First-principles data

monoclinic I6InK2Tl3 in C2, #5 | DD-RSH-CAM+SOC | calculated E_gap 3.34 eV
orthorhombic Ag2FeS4Si in Fmm2, #42 | vdW-DF-C09 | largest atomic spin magnetic moment 3.084 μ_B